According to r2SCAN meta-GGA, hexagonal Zr₃Ti₃Ge₂P (P6̄2m) has a near-Fermi-level density of states (DOS, window half-width ≈ 0.4 eV) of 0.433 states/eV per atom. According to HSE06 hybrid DFT, a neutral vacancy on the Al sublattice (8-fold site) in rhombohedral Ni₃Cu₃Al₂ (R3m) (periodic cell with 32 atoms) has a near-Fermi-level density of states (DOS, window half-width ≈ 0.4 eV) of 0.367 states/eV per atom. According to HSE06+D3(BJ), Al substituting for Sn (site 1 of 2) in ZrSn3Se8 (P2/m) (1 in 9) has a near-Fermi-level density of states (DOS, window half-width ≈ 0.4 eV) of 0.340 states/eV per atom. According to GGA-PBEsol, a neutral Pd vacancy (next to 12 Pd) in RuPd7 (Fm-3m) (32-atom cell) has a near-Fermi-level density of states (DOS, window half-width ≈ 0.4 eV) of 1.566 states/eV per atom. At the BLYP level, tetragonal CaCu₄P₂ (P4₂/mnm) shows a near-Fermi-level density of states (DOS, window half-width ≈ 0.4 eV) of 0.193 states/eV per atom. At the GGA-PBEsol level, a neutral Sc vacancy (next to 3 As, 2 S and 1 Se) in Sc4As2SeS (P2/m) (32-atom cell) shows a near-Fermi-level density of states (DOS, window half-width ≈ 0.4 eV) of 0.303 states/eV per atom. At the HSE06 hybrid DFT level, Ti-site Ta in tetragonal Mg₂TiGa (P4/mmm) (1/8 substitution) shows a near-Fermi-level density of states (DOS, window half-width ≈ 0.4 eV) of 0.408 states/eV per atom. At the HSE06 hybrid DFT level, N-site O (site 2 of 6) in trigonal TaW₄MoN₆ (P3m1) (1/24 substitution) (remark: doubtful: the cell isn't fully relaxed) shows a near-Fermi-level density of states (DOS, window half-width ≈ 0.4 eV) of 0.491 states/eV per atom. According to DFT-LDA, Ti4Cu3Al (P4mm) has a near-Fermi-level density of states (DOS, window half-width ≈ 0.4 eV) of 0.601 states/eV per atom. According to r2SCAN+rVV10, cubic LaYAl₂ (Fm3̄m) has a near-Fermi-level density of states (DOS, window half-width ≈ 0.4 eV) of 0.382 states/eV per atom. According to HSE06 hybrid DFT, cubic TiCuNiAl (F4̄3m) has a near-Fermi-level density of states (DOS, window half-width ≈ 0.4 eV) of 0.332 states/eV per atom. At the GGA-PBEsol level, Au-site Cu in trigonal Sc₃PtAu₂In₃ (P31m) (1/6 substitution) shows a near-Fermi-level density of states (DOS, window half-width ≈ 0.4 eV) of 0.484 states/eV per atom.